Computed values

Task: estimate the GGA-PBEsol result for tetragonal Ba₄MgTe₅ (No. 139).
Answer: bulk modulus 33 GPa

Task: estimate the HSE result for tetragonal CaAgZnSi₂ (No. 119) (+3% biaxial strain in the (001) plane, other dimensions held) (remark: without LO-TO splitting).
Answer: highest zone-center phonon 438 cm-1

Task: estimate the r2SCAN+SOC result for RbTaF3 (Pm-3m) (-2.25% biaxial strain in the (001) plane, other dimensions held).
Answer: density of states within about 0.2 eV of the Fermi level 0.940 states/eV per atom, energy relative to the unstrained cell 10.09 meV/atom and mean in-plane stress, positive in tension -4.938 GPa

Q: What does r²SCAN give for tetragonal Ga₂PN (No. 123)?
A: The density of states within about 0.4 eV of the Fermi level is 0.360 states/eV per atom.

Task: estimate the HSE result for trigonal ZrTiMoN₃ (No. 149).
Answer: formation energy -1.14 eV/atom

Q: What does HSE give for ZrCu5Ga (P4/mmm) (remark: doubtful: it relaxed to a cell whose proportions differ from the given one's by over 8%)?
A: The density of states within about 0.2 eV of the Fermi level is 0.255 states/eV per atom.

Q: What does r²SCAN give for rhombohedral CsRbAuCl (No. 160)?
A: The mean electronic relative permittivity is 2.942, the long-wavelength refractive index (mean over directions) is 1.715 and the birefringence (extraordinary less ordinary index) is -0.046.

Q: What does r²SCAN give for cubic SrPdF₆ (No. 225) (remark: doubtful)?
A: The hole mass (harmonic mean over directions) is 5.843 m_e.

Q: What does PET-OMAD-S (machine-learned potential) give for Rh4Bi4Se3S (R3) (+0.8% uniaxial strain along [11-20])?
A: The energy relative to the unstrained cell is 0.571 meV/atom and the uniaxial stress, positive in tension is 1.105 GPa.

Q: What does r²SCAN give for monoclinic SnSiGe₂ (No. 6)?
A: The density of states within about 0.4 eV of the Fermi level is 0.042 states/eV per atom, the highest zone-centre vibration of the computed cell is 383.6 cm⁻¹ and the energy of mixing from SnGe3 and SnSi3 in the R3m structure is 1.205 meV/atom.

Q: What does HSE give for cubic ZrNbMoIr (No. 216)?
A: The volume is 16.8 Å³/atom.

Task: estimate the r²SCAN result for SnSi3C6 (Cm) (at 10 GPa).
Answer: density of states within about 0.2 eV of the Fermi level 0.150 states/eV per atom